Simulation summary

monoclinic La3Cu2Sn4 (C2/m, #12), in the La3Au2Sn4 lattice / HSE06 / calculated band gap Eg 0.00 eV
GeH3Cl (Cmc21), at 1 GPa / GLLB-SC / conduction-band effective mass 0.60 m₀
tetragonal ScNbO4 (I41/a, #88) / SCAN+rVV10 / E − E(P-4m2) -107.6 meV per atom
trigonal SnHfS3Te (P3m1, #156) / LAK / DOS within ~0.2 eV of EF 0.212 states/eV per atom